Sr₂Pd₄P₃ (strontium palladium phosphide) (I4̄m2, no. 119) | HSE12 | density of states within about 0.4 eV of the Fermi level 0.258 states/eV per atom
TaCo₃ intermetallic (I4/mmm, no. 139), W substituting for Ta, 1/8 substitution | r2SCAN | density of states within about 0.4 eV of the Fermi level 0.878 states/eV per atom | spin polarisation near the Fermi level -61.89 % | net spin moment of the cell 22.31 μB | largest spin moment on one atom 1.317 μB
BaAg₅Ga₂ intermetallic (Immm, no. 71), (010) surface plane, slab thickness = 3.8 Å | r2SCAN | mean distance to the nearest neighbour 2.758 Å | distance between the film's outermost nuclei 2.702 Å | shortest distance between two atoms 2.615 Å
As1 Au1 S4 (P1̄, no. 2), neutral S vacancy defect (site 2 of 4), 36-atom cell, μi = μi(pure element) | r2SCAN+D3(BJ) | formation energy 1.22 eV
Co2Pt3 (I4/mmm) | MACE-MPA-0 (machine-learned potential) | elastic constant C44 120.2 GPa | Poisson's ratio (Hill average) 0.315 | longitudinal speed of sound in a polycrystal 4.804 km/s | transverse speed of sound in a polycrystal 2.495 km/s | elastic Debye temperature 345.0 K
Ga1 Ge1 Sb1 (R3̄m, no. 166) | PBEsol | bulk modulus 55 GPa
Ca₃In₃Sn₂ intermetallic (Cmcm, no. 63) | r2SCAN | formation energy -0.53 eV/atom
Sr₂SnO₄ (strontium tin oxide) (P4₂/ncm, no. 138), K substituting for Sr, 1/8 substitution | r2SCAN+D3(BJ) | substitution energy 4.95 eV
Br1 Cl3 Ta1 (Immm, no. 71) | r2SCAN+D3(BJ)-ATM | calculated widest gap near the Fermi level 1.416 eV | calculated gap between filled and empty levels 1.416 eV
NiPt₇Sn₈ intermetallic (P3̄m1, no. 164) | PBEsol | volume 19.7 Å³/atom
As3 P2 Sb1 Sc6 (C2/m, no. 12) | r2SCAN-L | density of states within about 0.4 eV of the Fermi level 0.137 states/eV per atom
KLiS (potassium lithium sulfide), (100)-oriented film, thickness ≈ 13 Å, Cs substituted for the outermost K | HSE06 | calculated band gap 3.05 eV
rock-salt CdS (Fm-3m), Ti substituting for Cd, 1 in 27 | r2SCAN (remark: doubtful) | substitution energy -1.37 eV
Al2 Ga1 In1 Mg2 O8 (Cm, no. 8) | BEEF-vdW (remark: doubtful: it includes the strain energy of another functional's geometry) | formation energy -2.48 eV/atom
A-type Gd₂O₃(0001), slab thickness = 11.7 Å | PBEsol | net magnetic moment 2.80 μB/atom
ZrNi₂Si (zirconium nickel silicide), (101̄0)-oriented film, about 10 Å thick, orientation given in the ordered crystal's axes, with palladium in place of the outermost nickel | HSE06 | calculated band gap 0.00 eV
Hf₂TaRu intermetallic (P4/mmm, no. 123), (110) surface plane, slab thickness = 9.1 Å | PBEsol | work function 4.27 eV
B2 C1 Nd1 Rh2 (I4/mmm, no. 139) | PBEsol+SOC | density of states within about 0.2 eV of the Fermi level 1.251 states/eV per atom | largest spin moment on one atom 2.835 μB | largest orbital moment on one atom, in size 2.533 μB
Mo2 S1 Se2 Te1 (P6̄m2, no. 187) | MACE-MPA-0+D3(BJ) (machine-learned potential) | bulk modulus 54 GPa
LiBa₃Ta₂O₉ (lithium barium tantalum oxide) (P3̄m1, no. 164), Nb substituting for Ta, 1/6 substitution | HSE06 | substitution energy 0.65 eV
Sc₂Ru₃Ni intermetallic (R3̄m, no. 166), Hf substituting for Sc, 1/8 substitution | HSE06 | substitution energy 0.18 eV
HfZrMoGe₂ (hafnium zirconium molybdenum germanide) (Cmmm, no. 65) | v2-sregTM | density of states within about 0.4 eV of the Fermi level 0.353 states/eV per atom
Hf₃Zr₂Nb₂N₇ (hafnium zirconium niobium nitride) (R3m, no. 160), Sn substituting for Hf (site 2 of 3), doped with 16.7% tin | r2SCAN | density of states within about 0.4 eV of the Fermi level 0.290 states/eV per atom
Nb₁₂Al₁₃Co intermetallic (P2/m, no. 10), well-separated dopants | PBEsol (remark: doubtful: the cell, or its vacuum, may be too small for this result) | interaction energy of the pair (negative for attraction) 0.183 eV